Computed values

Formula & Case & Method & Remark & Result \\
\hline
two-atom system of uncharged Na and Os in free space & pair energy minus the sum of the isolated-atom energies, lowest state found & scalar-relativistic PBE0 & not checked against measurements; lacks spin-orbit coupling, which matters here & interaction energy (0.9 Å apart) 150.5 eV; interaction energy (1 Å apart) 96.82 eV; interaction energy (1.1 Å apart) 62.02 eV; interaction energy (1.2 Å apart) 40.02 eV; interaction energy (1.3 Å apart) 25.83 eV; interaction energy (1.4 Å apart) 16.79 eV \\
two-atom system of uncharged Se and Br in free space & pair energy minus the sum of the isolated-atom energies, lowest state found & scalar-relativistic PBE0 & not checked against measurements & interaction energy (1.3 Å apart) 40.05 eV; interaction energy (1.4 Å apart) 25.07 eV; interaction energy (1.5 Å apart) 15.00 eV; interaction energy (1.6 Å apart) 8.306 eV; interaction energy (1.8 Å apart) 1.091 eV; interaction energy (2 Å apart) -1.716 eV \\
an isolated pair of neutral N and Sb atoms & lowest electronic state found, relative to the separate atoms & scalar-relativistic PBE0 & not checked against measurements & interaction energy (1 Å apart) 62.97 eV; interaction energy (1.1 Å apart) 38.17 eV; interaction energy (1.2 Å apart) 21.54 eV; interaction energy (1.3 Å apart) 10.82 eV; interaction energy (1.4 Å apart) 4.166 eV; interaction energy (1.5 Å apart) 0.230 eV \\
two-atom system of uncharged He and Rh in free space & pair energy minus the sum of the isolated-atom energies, lowest state found & scalar-relativistic ωB97M-V & not checked against measurements & interaction energy (0.3 Å apart) 799.6 eV; interaction energy (0.35 Å apart) 557.5 eV; interaction energy (0.4 Å apart) 393.6 eV; interaction energy (0.45 Å apart) 281.7 eV; interaction energy (0.5 Å apart) 204.6 eV; interaction energy (0.6 Å apart) 113.0 eV \\
an isolated pair of neutral F and Mg atoms & lowest electronic state found, relative to the separate atoms & scalar-relativistic ωB97M-V & not checked against measurements & interaction energy (1.5 Å apart) -3.283 eV \\
two-atom system of uncharged Be and La in free space & pair energy minus the sum of the isolated-atom energies, lowest state found & scalar-relativistic CCSD(T) & not checked against measurements & interaction energy (0.125 Å apart) 10284.5 eV; interaction energy (0.15 Å apart) 7502.5 eV; interaction energy (0.2 Å apart) 4369.1 eV; interaction energy (0.25 Å apart) 2719.1 eV; interaction energy (0.3 Å apart) 1793.0 eV; interaction energy (0.35 Å apart) 1247.8 eV \\
two-atom system of uncharged Ge and Tc in free space & pair energy minus the sum of the isolated-atom energies, lowest state found & scalar-relativistic CCSD(T) & not checked against measurements & interaction energy (1 Å apart) 150.9 eV; interaction energy (1.1 Å apart) 96.51 eV; interaction energy (1.3 Å apart) 39.31 eV; interaction energy (1.4 Å apart) 24.13 eV; interaction energy (1.5 Å apart) 14.31 eV; interaction energy (1.6 Å apart) 7.635 eV \\
two-atom system of uncharged Kr and Tl in free space & pair energy minus the sum of the isolated-atom energies, lowest state found & scalar-relativistic LDA & not checked against measurements & interaction energy (0.8 Å apart) 661.7 eV; interaction energy (0.9 Å apart) 408.9 eV; interaction energy (1 Å apart) 257.7 eV \\
an isolated pair of neutral H and Rh atoms & lowest electronic state found, relative to the separate atoms & scalar-relativistic Hartree-Fock & not checked against measurements & interaction energy (0.6 Å apart) 58.26 eV; interaction energy (0.7 Å apart) 32.40 eV; interaction energy (0.8 Å apart) 18.23 eV; interaction energy (0.9 Å apart) 10.13 eV; interaction energy (1 Å apart) 5.325 eV; interaction energy (1.1 Å apart) 2.426 eV \\
two-atom system of uncharged Tc and Rh in free space & pair energy minus the sum of the isolated-atom energies, lowest state found & scalar-relativistic Hartree-Fock & not checked against measurements & interaction energy (1.3 Å apart) 44.21 eV; interaction energy (1.4 Å apart) 27.82 eV; interaction energy (1.5 Å apart) 18.04 eV; interaction energy (1.6 Å apart) 12.49 eV; interaction energy (1.8 Å apart) 6.137 eV; interaction energy (2 Å apart) 3.053 eV \\
two-atom system of uncharged Ru and Pb in free space & pair energy minus the sum of the isolated-atom energies, lowest state found & scalar-relativistic Hartree-Fock & not checked against measurements; lacks spin-orbit coupling, which matters here & interaction energy (1.8 Å apart) 12.15 eV; interaction energy (2 Å apart) 4.974 eV; interaction energy (2.2 Å apart) 1.805 eV; interaction energy (2.4 Å apart) 0.407 eV \\
an isolated pair of neutral H and Zn atoms & lowest electronic state found, relative to the separate atoms & scalar-relativistic MP2 & not checked against measurements & interaction energy (0.6 Å apart) 36.53 eV; interaction energy (0.7 Å apart) 21.66 eV; interaction energy (0.8 Å apart) 12.82 eV; interaction energy (0.9 Å apart) 7.333 eV; interaction energy (1 Å apart) 3.899 eV; interaction energy (1.1 Å apart) 1.768 eV \\
two-atom system of uncharged N and P in free space & pair energy minus the sum of the isolated-atom energies, lowest state found & scalar-relativistic PBE0 & not checked against measurements & interaction energy (0.8 Å apart) 67.58 eV; interaction energy (0.9 Å apart) 36.08 eV; interaction energy (1 Å apart) 16.57 eV; interaction energy (1.1 Å apart) 5.149 eV; interaction energy (1.2 Å apart) -1.198 eV; interaction energy (1.3 Å apart) -4.431 eV \\
two-atom system of uncharged Cu and Ir in free space & pair energy minus the sum of the isolated-atom energies, lowest state found & scalar-relativistic LDA & not checked against measurements; lacks spin-orbit coupling, which matters here & interaction energy (1.6 Å apart) 5.097 eV; interaction energy (1.8 Å apart) -0.650 eV; interaction energy (2 Å apart) -2.840 eV; interaction energy (2.2 Å apart) -3.355 eV \\
two-atom system of uncharged Mo and Rh in free space & pair energy minus the sum of the isolated-atom energies, lowest state found & scalar-relativistic CCSD(T) & not checked against measurements; less sure, as one determinant describes the pair poorly & interaction energy (1 Å apart) 185.3 eV; interaction energy (1.8 Å apart) -0.726 eV; interaction energy (2 Å apart) -2.224 eV \\
an isolated pair of neutral Nb and Xe atoms & lowest electronic state found, relative to the separate atoms & scalar-relativistic PBE0 & not checked against measurements & interaction energy (0.35 Å apart) 8515.5 eV; interaction energy (0.4 Å apart) 5854.1 eV; interaction energy (0.45 Å apart) 4212.6 eV; interaction energy (0.5 Å apart) 3137.0 eV; interaction energy (0.6 Å apart) 1809.1 eV; interaction energy (0.7 Å apart) 1054.7 eV \\